{"compound": "MgNbFe₄", "space_group": "F-43m", "system": "(100)-oriented surface", "method": "r2SCAN meta-GGA", "WF [eV]": 3.91}
{"compound": "CsBiHgTe₃", "space_group": "Cmcm", "method": "r2SCAN+rVV10", "total magnetic moment per atom [μB/atom]": 0.00}